Calculations on SnSb₂Te₄ [R-3m] with HSEsol yield a theoretical band gap of 0.5 eV.